First-principles data

formula; symmetry; system; theory; remark; result
zinc-blende boron nitride; -; S–vacancy complex (S_N–v_B), charge +1, spin 1/2, about Cs symmetry, nucleus: B with 4 N at 1.54 to 1.56 Å, 1.54 Å from the atom with the most spin, mean of 2 alike; DD-PBE0 on HSE06 geometries; may be spin-contaminated; "isotropic ¹¹B hyperfine coupling a -17.8 MHz; axial ¹¹B hyperfine coupling b (A∥ = a + 2b) 2.85 MHz; quadrupole coupling eQVzz/h of ¹¹B -0.19 MHz; net spin on the atom (in its Voronoi cell) -0.005 electrons"
monoclinic hafnium dioxide; -; Si–Cu complex (Si_Hf–Cu_i), charge +2, spin 1/2, about C1 symmetry, nucleus: Si with 5 O at 1.65 to 1.84 Å and 1 Cu at 2.52 Å, part of the defect, 2.52 Å from the atom with the most spin; DD-PBE0 on HSE06 geometries; the isotropic part lacks core polarization; "isotropic ²⁹Si hyperfine coupling a 6.57 MHz; axial ²⁹Si hyperfine coupling b (A∥ = a + 2b) -0.56 MHz"
gas-phase silylation W((CH3)3CN)2(N(CH3)2)2 + SiH4 → W((CH3)3CN)2(N(CH3)2)(SiH3) + HN(CH3)2; -; -; transition-state theory with Eckart tunneling on r2SCAN-D4//ωB97X-D3(BJ); not checked against measurements; "log10 of the rate constant in cm³ molecule⁻¹ s⁻¹ (100 °C, high-pressure limit) -31.5; log10 of the rate constant in cm³ molecule⁻¹ s⁻¹ (200 °C, high-pressure limit) -27.6; log10 of the rate constant in cm³ molecule⁻¹ s⁻¹ (300 °C, high-pressure limit) -25.1; log10 of the rate constant in cm³ molecule⁻¹ s⁻¹ (400 °C, high-pressure limit) -23.3"
solid Li2Pb2(OtBu)6; -; molecular crystal, space group P21/c, 2 formula units per primitive cell; PBE0-D4//rev-vdW-DF2; the same calculation in rev-vdW-DF2 missed its lab check on differences between like compounds; "static sublimation energy (no vibrations) 124.8 kJ/mol; sublimation enthalpy at 298 K (estimated as the static energy minus 2RT) 119.8 kJ/mol; D4 dispersion part of the static sublimation energy 144.0 kJ/mol"
GaN(0001), with three F for every four top Ga atoms; -; reaction Ga(OCH3)2* + F* + CH3OH(g) → Ga(OCH3)3* + HF(g) at a top Ga atom (originally bonded to 3 N and 3 F), 1.40 nm² cell; r2SCAN+rVV10; "not checked against measurements; a state may be metastable; the polar slab has an unscreened field"; reaction energy of the ligand's uptake 0.00 eV
ordered Mg0.125Zn0.875Se; #216; Cu-for-Zn substitution (Cu_Zn), atomically ordered alloy, substitution at the 4b Wyckoff site, 4 neighbouring Se atoms, average site–Se distance 2.47 Å; DFT-HSE06; -; "distance from the Cu atom to its nearest neighbour, Se (charge 0) 2.41 Å; displacement of the Cu atom from the lattice site (charge 0) 0.02 Å; distance from the Cu atom to its nearest neighbour, Se (charge -1) 2.43 Å; displacement of the Cu atom from the lattice site (charge -1) 0.01 Å"
Al-terminated NiAl(100) surface with one Al atom at 2.9 Å depth replaced by S; -; -; rev-vdW-DF2; "this method missed its lab check on pure metals; the clean slab may be magnetic; run without spin, though it may be magnetic"; substitution energy (S taken from gaseous H2S minus H2, Al returned to solid Al) 1.74 eV
amorphous InGaO_x (In/Ga = 2/1); -; "Ga atom (bonded to 4 O; to 5 O without the defect; 2.11 Å from the defect) at an O vacancy holding two H (charge +2; as one H on metal and a hydroxyl; the missing O was bonded to 1 In and 2 Ga; nearest metals Ga at 2.0 Å, Ga at 2.1 Å, In at 2.4 Å, In at 3.0 Å and Ga at 3.7 Å)"; HSE06 on r2SCAN geometries; "such values missed their lab check; a learned potential made the glass"; quadrupole coupling C_Q of ⁷¹Ga 19.9 MHz
monolayer MgBr2 on monolayer HfSe2 (parallel, AbC BcA stacking); -; sites labeled bottom to top, uppercase for anions and lowercase for cations, strained to the same lattice parameter; HSE06 on r2SCAN+rVV10 geometries; not checked against measurements; computed band gap 1.38 eV
amorphous GaZnO_x (Ga/Zn = 1/2); -; O atom (of those within 4 Å) whose 1s level changes most at an O vacancy (charge 0); LAK with a full core hole on r2SCAN geometries; "such values missed their lab check; a learned potential made the glass; some sites include a lasting rearrangement of the glass"; "shift of the onset of the O K-edge absorption (relative to the same atom without the defect, highest of 28 sites) 0.41 eV; scatter (1σ) of the shift of the onset of the O K-edge absorption (over 28 sites) 0.31 eV; shift of the onset of the O K-edge absorption (relative to the same atom without the defect, mean over the 6 sites where it's bonded to 2 Ga and 1 Zn) -0.39 eV; shift of the onset of the O K-edge absorption (relative to the same atom without the defect, mean over the 5 sites where it's bonded to 1 Ga and 2 Zn) -0.34 eV; shift of the onset of the O K-edge absorption (relative to the same atom without the defect, mean over the 5 sites where it's bonded to 1 Ga and 3 Zn) -0.48 eV; shift of the onset of the O K-edge absorption (relative to the same atom without the defect, mean over the 8 sites where it's bonded to 4 Zn) -0.15 eV"
reaction AlH2(N(CH3)3)* → AlH2* + N(CH3)3* on Al/Cu-terminated θ-CuAl2(101); -; -; harmonic transition-state theory on RPBE//rev-vdW-DF2; -; "log10 of the forward rate constant in s⁻¹ (200 °C) 6.9; log10 of the forward rate constant in s⁻¹ (300 °C) 8.2; log10 of the forward rate constant in s⁻¹ (400 °C) 9.1; log10 of the backward rate constant in s⁻¹ (300 °C, per site at unit coverages) 9.9"
aluminum antimonide (AlSb); #216; O_Sb at the Sb core of the 90° Shockley partial dislocation, Burgers vector 1/6⟨112⟩, line along ⟨110⟩, glide plane (111), core structure: glide set, with the double-period reconstruction, one defect per 17.5 Å of line; DFT-r2SCAN; not checked against measurements; transition level above the bulk valence band (+1/-1, in the bulk) 0.53 eV
gallium(III) arsenide (GaAs); -; Ta-for-Ga substitution (Ta_Ga), charge 0, spin 1, about Td symmetry, nucleus: Ga with 4 As at 2.45 Å, 8.03 Å from the atom with the most spin, mean of 12 alike; DD-PBE0 on HSE06 geometries; -; net spin on the atom (in its Voronoi cell) 0.002 electrons
hydroxylated hexagonal La2O3(0001) (10.0 OH/nm²); -; adsorbed product of the step O-H* + Zr(NEtMe)4 → O-Zr(NEtMe)3* + HNEtMe, adsorbed at a surface density of 0.83 × 10¹⁴ per cm²; r2SCAN on r2SCAN+rVV10 geometries; "one of several forms of this termination; the surface is metastable, as it has a lower form; the product may have lower forms"; shift of the vacuum level by the adsorbate (relative to the adsorbate-free surface) 0.52 eV
aluminum nitride (AlN); -; B–Mg complex (B_Al–Mg_Al), charge 0, spin 1/2, about Cs symmetry, nucleus: N with 4 Al at 1.88 to 1.89 Å, 2.9 Å from the atom with the most spin, mean of 2 alike; DFT-HSE06; -; "isotropic ¹⁴N hyperfine coupling a 3.67 MHz; axial ¹⁴N hyperfine coupling b (A∥ = a + 2b) 2.24 MHz; quadrupole coupling eQVzz/h of ¹⁴N -0.15 MHz; field-gradient asymmetry η 0.86; net spin on the atom (in its Voronoi cell) 0.038 electrons; net s spin on the atom (in its PAW sphere) 0.002 electrons"
amorphous InZnO_x (In/Zn = 2/1); -; "In atom (bonded to 5 O; to 6 O without the defect; 2.58 Å from the defect) at an O vacancy holding one H (charge +1; as H on metal; the missing O was bonded to 2 In and 2 Zn; nearest metals Zn at 2.2 Å, Zn at 2.3 Å, In at 2.3 Å, In at 2.6 Å and In at 3.0 Å)"; LAK on r2SCAN geometries; "such values missed their lab check, which had only other elements; a learned potential made the glass; the sign means little, as η is near 1"; quadrupole coupling C_Q of ¹¹⁵In 248 MHz
gaseous ZrS2; -; name: zirconium disulfide; G0W0@ωB97X-D3(BJ)//ωB97X-D3(BJ); not checked against measurements; "binding energy of occupied level 1 (counted from the highest, with levels of like energy grouped) 8.4 eV; binding energy of occupied level 2 (counted from the highest, with levels of like energy grouped) 9.3 eV; binding energy of occupied level 3 (counted from the highest, with levels of like energy grouped) 9.5 eV; binding energy of occupied level 4 (counted from the highest, with levels of like energy grouped) 9.9 eV; binding energy of occupied level 5 (counted from the highest, with levels of like energy grouped) 10.2 eV; binding energy of occupied level 6 (counted from the highest, with levels of like energy grouped) 18.9 eV"
C-substituted AlAs (F-43m, 1.56% C occupancy on the As site, 3.4×10²⁰ cm⁻³); -; periodic dopants in charge state q = 0, undoped lattice parameters from r2SCAN, w/o SOC; DFT-r2SCAN; the same calculation in HSE06 missed its lab check; "computed change in the band gap (undoped host with as many holes in jellium) 0.012 eV; optical effective mass (undoped host with as many holes in jellium) 0.540 m_e; unscreened plasma energy (undoped host with as many holes in jellium) 0.934 eV"
CHNC(CH3)NC* fragmentation step giving CH3C(N)NC* + CH* on a RuAl(110) slab with an Al/Ru mixed termination; -; -; harmonic transition-state theory on RPBE//rev-vdW-DF2; -; "log10 of the forward rate constant in s⁻¹ (200 °C) 1.1; log10 of the forward rate constant in s⁻¹ (300 °C) 3.3; log10 of the forward rate constant in s⁻¹ (400 °C) 4.8; log10 of the backward rate constant in s⁻¹ (300 °C, per site at unit coverages) 0.6"
a-In–Ga–Zn–O with cation ratio In:Ga:Zn = 3:2:1; -; O atom (bonded to 3 In, 1 Ga and 1 Zn at 2.07 to 2.43 Å), defect-free, melt-quenched sample 5; LAK on r2SCAN geometries; "such values missed their lab check; a learned potential made the glass"; quadrupole coupling C_Q of ¹⁷O 1.33 MHz
dimerized Si(100) (2×1) with a single H chemisorbed on every dimer atom; -; one impact of a neutral 50 eV Ar atom, normal-incidence trajectory, lateral offset 0.35 Å from H (1.4 Å above top) and 0.28 Å from Si (at top), T = 0 K, depths from the top host atom (positive into the slab); r2SCAN molecular dynamics; one trajectory, not a mean; "kinetic energy of the projectile (at 23.9 fs) 16.01 eV; kinetic energy of the projectile (at 34.4 fs) 3.17 eV; kinetic energy of the projectile (at 97.6 fs) 1.16 eV; kinetic energy of the projectile (at 192.2 fs) 1.09 eV; kinetic energy of the projectile (at 242.8 fs) 1.47 eV; kinetic energy of the projectile (at 311 fs) 1.70 eV"
the gas-phase protolysis Co(EtCp)2 + HCl → Co(EtCp)Cl + EtCpH; -; EtCpH: 1-ethylcyclopentadiene; PW6B95-D3(BJ)//ωB97X-D3(BJ); the same calculation in ωB97M-V missed its lab check on transition metals' reaction enthalpies; reaction enthalpy at 298 K 11.5 kJ/mol
gaseous Nb(SiMe3)Cl4; -; name: tetrachloro(trimethylsilyl)niobium; ωB97M-V//ωB97X-D3(BJ); -; "Nb 4d share of the orbital emptied by vertical ionization 38 %; Si 3p share of the orbital emptied by vertical ionization 23 %; Cl 3p share of the orbital emptied by vertical ionization 17 %; C 2p share of the orbital emptied by vertical ionization 9 %; H 1s share of the orbital emptied by vertical ionization 4 %; share of the orbital emptied by vertical ionization that lies outside the free atoms' occupied shells 4 %"
C vacancy near the interface of Al2O3 on the (0001) face of 4H-SiC; -; C-terminated (000-1) 4H-SiC/Al2O3 interface 2, site 5.9 Å from it on the 4H-SiC side, bonded to 4 Si; DFT-r2SCAN; "one site in one model; the same calculation in HSE06 missed its lab check"; "transition level above valence band of 4H-SiC (+2/+1) 1.15 eV; transition level above valence band of 4H-SiC (+1/0) 1.39 eV; transition level above valence band of 4H-SiC (0/-2) 2.37 eV"
beta-silicon nitride; -; Al–Mg complex (Al_Si–Mg_Si), charge 0, spin 1/2, about C1 symmetry, nucleus: N with 2 Si at 1.63 to 1.66 Å and 1 Mg at 1.92 Å, 3.07 Å from the atom with the most spin; PBEsol on HSE06 geometries; -; "isotropic ¹⁴N hyperfine coupling a 2.38 MHz; axial ¹⁴N hyperfine coupling b (A∥ = a + 2b) 2.11 MHz; quadrupole coupling eQVzz/h of ¹⁴N 1.23 MHz; net spin on the atom (in its Voronoi cell) 0.043 electrons"
the gas-phase dissociative ionization e⁻ + SbH2(NEt2) → SbH2⁺ + NEt2 + 2 e⁻; -; -; ωB97M-V//ωB97X-D3(BJ); not checked against measurements; thermochemical threshold energy at 0 K 10.59 eV
4H-SiC; P63mc; Mg on Si's site next to P on Si's site, 4H polytype, charge 0, spin 1/2, on the quasi-cubic site of Si and the quasi-cubic site of Si, about C1 symmetry, nucleus: C with 3 Si at 1.85 to 1.87 Å and 1 Mg at 2.19 Å, with the most spin; DD-PBE0 on HSE06 geometries; -; "isotropic ¹³C hyperfine coupling a 39.6 MHz; axial ¹³C hyperfine coupling b (A∥ = a + 2b) 47.8 MHz; net spin on the atom (in its Voronoi cell) 0.505 electrons"
N on Si's site with added H near the interface of Si3N4 on Si(001); -; 4.3 Å into the Si from interface 1; HISS; "one site in one model; shallow levels aren't counted; the passivant doesn't stay bonded at the defect"; "stable charge with the Fermi level at the VBM of Si 2 e; stable charge with the Fermi level at the CBM of Si 0.00 e"
amorphous InGaO_x (In/Ga = 1/1); -; "In atom (bonded to 6 O; 3.56 Å from the defect) at interstitial H (charge -1; as a hydroxyl; nearest metals Ga at 2.3 Å, Ga at 2.5 Å, In at 2.5 Å, In at 3.2 Å and In at 3.2 Å)"; HSE06 on r2SCAN geometries; "such values missed their lab check, which had only other elements; a learned potential made the glass; metals trap two of the electrons, and in HSE06 such forms are almost never as stable as charge +1; includes a lasting rearrangement of the glass"; quadrupole coupling C_Q of ¹¹⁵In -301 MHz
the reaction CH2C(CH2)N* → CH2CN* + CH2* on Ni/Si-terminated NiSi(111) precovered with 2.6 Ni per nm²; -; 1.16 nm² cell; optB88-vdW//rev-vdW-DF2; "the same calculation in rev-vdW-DF2 missed its lab check on clean surfaces' barriers; the barrier may be too low, as DFT didn't follow the whole path"; "activation barrier from the adsorbed reactant 1.50 eV; reverse activation barrier from the separately adsorbed products 1.28 eV; energy of the transition state less that on the clean surface, both relative to the gas 0.31 eV"
bare siloxane-terminated α-quartz SiO2(0001); -; reaction WF6 → WF5* + F* (dissociative adsorption), 1.44 nm² supercell; transition-state theory on HSE06-D3(BJ)//r2SCAN+rVV10 with a ωB97M-V cluster correction; "r2SCAN+rVV10 missed its lab check on barriers; may be largely strain"; "log10 of the rate of crossing the barrier in s⁻¹ (from the gas at 1 Torr, per free site, 100 °C) -31.0; log10 of the rate of crossing the barrier in s⁻¹ (from the gas at 1 Torr, per free site, 200 °C) -24.3; log10 of the rate of crossing the barrier in s⁻¹ (from the gas at 1 Torr, per free site, 300 °C) -19.9; log10 of the rate of crossing the barrier in s⁻¹ (from the gas at 1 Torr, per free site, 400 °C) -16.7; log10 of the rate constant of crossing the barrier in s⁻¹ (from the adsorbed state, 100 °C) -24.0; log10 of the rate constant of crossing the barrier in s⁻¹ (from the adsorbed state, 200 °C) -16.6"
perovskite SrTiO3/BaZrO3 (111) superlattice; -; period of 2 + 2 cation planes, relaxed to zero stress; HSE06 on r2SCAN+rVV10 geometries; not checked against measurements; energy relative to 0.5 perovskite SrTiO3 + 0.5 perovskite BaZrO3 162.9 meV per formula unit